DFT results

[r2SCAN+rVV10//rev-vdW-DF2] Ni(CH2CHCH2)2* -> Ni(CH2CHCH2)(CH2CCH2)* + H* on δ-Ni2Si(100) with Ni termination, in the b < a < c setting (remark: this method puts whole depositions too far uphill): surface reaction energy ΔE, each adsorbate in its own cell = 0.24 eV
[RPBE//rev-vdW-DF2] Langmuir–Hinshelwood step cyclo[C(C(CH2)(CH3))CHCHC(CH3)CHCH](a) + O(a) → cyclo[C(C(CH)(CH3))CHCHC(CH3)CHCH](a) + OH(a) over Ru(0001) (remark: not checked against measurements): surface reaction energy ΔE, each adsorbate in its own cell = 0.47 eV
[optB88-vdW//rev-vdW-DF2] AlH(CH3)2Br(ads) + TiBr3(ads) → Ti(CH3)Br3(ads) + AlH(CH3)Br(ads) on Al-terminated γ-TiAl(110) (remark: this method puts whole depositions too far uphill; a bond is so stretched that an adsorbate may be little more than its pieces): surface reaction energy ΔE, each adsorbate in its own cell = -0.38 eV
[r2SCAN+rVV10//rev-vdW-DF2] the reaction CH3C(O)CHCHCHC* + O* → CH2C(O)CHCHCHC* + OH* on Rh(211) (remark: not checked against measurements; the slab's lower magnetic state isn't used): surface reaction energy ΔE, each adsorbate in its own cell = -0.24 eV
[RPBE//rev-vdW-DF2] the reaction SiFI* → SiI* + F* on Si-terminated tetragonal MoSi2(112) (remark: not checked against measurements; the surface itself rearranges): surface reaction energy ΔE, each adsorbate in its own cell = -0.39 eV
[RPBE//rev-vdW-DF2] reaction CuCl* → Cu* + Cl* on Al-terminated θ-CuAl2(001) precovered with 6.8 CH3 per nm², 1.46 nm² cell (remark: this method puts whole depositions too far uphill; the surface itself rearranges; the layer rearranges into a higher form than its reference, and a lower one may exist; an adsorbed state may be short-lived; an adsorbed atom has sunk below the surface): surface reaction energy ΔE, each adsorbate in its own cell = -0.25 eV
[r2SCAN+rVV10//rev-vdW-DF2] the reaction Pt(MeCp)(CH3)3* + H* → Pt(CH3)3* + MeCpH* on Si-terminated PtSi(011) (axes b < a < c), MeCpH: 1-methylcyclopentadiene (remark: this method puts whole depositions too far uphill): surface reaction energy ΔE, each adsorbate in its own cell = -2.29 eV
[rev-vdW-DF2//r2SCAN+rVV10] H-covered Si(001)-2×1, strained by −1.5% in its plane, reaction Ge (second layer) + Si (top layer) → Ge (top layer) + Si (second layer) (direct exchange between the top two layers; the two bonded atoms swap places directly, with no adatom or vacancy to help), 2.29 nm² cell (remark: not checked against measurements): energy of reaction = 0.09 eV
[rev-vdW-DF2] the reaction NH2NH* → NH2* + NH* on N/Ti-terminated TiN(100) (remark: not checked against measurements): surface reaction energy ΔE, each adsorbate in its own cell = -0.65 eV
[r2SCAN+rVV10//rev-vdW-DF2] ligand transfer from Al(CH3CH(CH2)CH3)3Br* to TiBr3* giving Al(CH3CH(CH2)CH3)2Br* and Ti(CH3CH(CH2)CH3)Br3* on Al-terminated Al3Ti(110) (remark: this method puts whole depositions too far uphill; may include the slab's own magnetism; the program warned about an electronic state): surface reaction energy ΔE, each adsorbate in its own cell = -0.46 eV
[HSE06-D3(BJ)//r2SCAN+rVV10 with a ωB97M-V cluster correction] Ge(100) 2×1 with both atoms of every dimer bearing one Cl, etch step (*Ge)2GeCl2 + Cl(g) → (*Ge)GeCl3 + *Ge• (Cl• breaking the Ge-Ge back bond; once the site has reacted with 1 Cl2), 1.28 nm² cell (remark: not checked against measurements; includes the strain of a crowded layer; the path was followed in a higher electronic state; without the halogen atom's spin-orbit coupling): ΔE from the separated reactants to the product = -2.26 eV
[optB88-vdW//rev-vdW-DF2] bond cleavage in COOH* yielding CO* and OH* on the Sc/Si-terminated (010) facet of ScSi (axes chosen so that c < a < b) (remark: not checked against measurements; the program warned about an electronic state): surface reaction energy ΔE, each adsorbate in its own cell = -1.42 eV
[r2SCAN+rVV10//rev-vdW-DF2] the reaction SiClN(CH3)2* → N(CH3)2* + SiCl* on Si-terminated MnP-type RhSi(011) (axes b < a < c) (remark: not checked against measurements): surface reaction energy ΔE, each adsorbate in its own cell = 0.69 eV
[HSE06-D3(BJ)//r2SCAN+rVV10] amorphous Al2O3 with 7.2 OH per nm², reaction O-H* + HfI4 → O-HfI3* + HI, 1.11 nm² cell (remark: not checked against measurements; one patch of a glass that a learned potential made; other bonds change too; the slab has a lower form): reaction energy to the adsorbed products, relative to the separated reactants = -1.86 eV, reaction energy including product desorption, relative to the separated reactants = -1.23 eV, byproduct desorption energy, E_des = 0.63 eV
[rev-vdW-DF2] elementary step CH3N(C)CHCN(CH2)CH3* + * → CH3N(C)CHCN(CH)CH3* + H* on Co(0001) (remark: not checked against measurements): surface reaction energy ΔE, each adsorbate in its own cell = -0.18 eV
[r2SCAN+rVV10//rev-vdW-DF2] reaction Ir(chd)* + O* → Ir(cyclo[CH2CHCHCHCHCH])* + OH* on Ir(211), chd: 1,3-cyclohexadiene (remark: this method puts whole depositions too far uphill): surface reaction energy ΔE, each adsorbate in its own cell = -0.38 eV
[rev-vdW-DF2] the reaction CH3C(CH2)NCCH3* → CH3C(CH)NCCH3* + H* on Si-terminated CoSi2(111) (remark: not checked against measurements): surface reaction energy ΔE, each adsorbate in its own cell = -0.22 eV
[r2SCAN+rVV10] Si(100)-2×1 with the dangling bond of every dimer atom saturated by one F, etch step (*Si)2SnF2 + F2(g) → (*Si)SnF3 + *SiF (F2 breaking the Sn-Si back bond; once the site has reacted with 1 F2; Sn in place of the reacting Si atom), 1.18 nm² cell (remark: not checked against measurements): reaction energy ΔE_r (product relative to isolated reactants) = -6.56 eV
[rev-vdW-DF2//r2SCAN+rVV10] amorphous HfO2 with 6.7 OH per nm², reaction O-[C6H11]* + HfCp(NMe2)3 → O-Hf(C5H5)(NMe2)2* + [C6H11]NMe2 (HfCp(NMe2)3 = (cyclopentadienyl)tris(dimethylamido)hafnium) at a full inhibitor layer of 3-hexyne (bound by hexyne + H* → C6H11*; 2.5 per nm²), 1.19 nm² cell (remark: not checked against measurements; one patch of a glass that a learned potential made; the separated products may be too high): reaction energy including product desorption, relative to the separated reactants = -0.18 eV
[rev-vdW-DF2] surface reaction NH2N(ads) → NH2(ads) + N(ads) on the Mo/N termination of β-Mo2N(001) (remark: not checked against measurements): surface reaction energy ΔE, each adsorbate in its own cell = -1.78 eV
[RPBE//rev-vdW-DF2] the reaction Si2H6* → SiH3SiH2* + H* on Mo(110) precovered with 5.3 Cl per nm², 1.12 nm² cell (remark: not checked against measurements; an adsorbate has partly split; it may split as it lands; the layer rearranges into a higher form than its reference, and a lower one may exist; an adsorbed state may be short-lived): surface reaction energy ΔE, each adsorbate in its own cell = 0.17 eV
[optB88-vdW//r2SCAN+rVV10] amorphous TiO2 surface bearing 4.1 OH groups per nm², reaction O-H* + Ru(tmm)(CO)3 → O-Ru(CO)3(tmm·H)* (Ru(tmm)(CO)3 = tricarbonyl(trimethylenemethane)ruthenium) at a full inhibitor layer of aniline (bound by aniline + OH* → C6H6N* + H2O; 2.7 per nm²), 1.46 nm² cell (remark: not checked against measurements; one patch of a glass that a learned potential made; other bonds change too): reaction energy to the adsorbed products, relative to the separated reactants = -1.51 eV
[rev-vdW-DF2] the reaction CH2NH* → CH2* + NH* on Al/Ni-terminated NiAl(110) (remark: not checked against measurements): surface reaction energy ΔE, each adsorbate in its own cell = -0.06 eV
[rev-vdW-DF2] H elimination from adsorbed cyclo[CH(SiH3)CHCHCHCH] to adsorbed cyclo[CH(SiH2)CHCHCHCH] plus adsorbed H on the Si-terminated NiSi2(111) surface (remark: not checked against measurements): surface reaction energy ΔE, each adsorbate in its own cell = -0.48 eV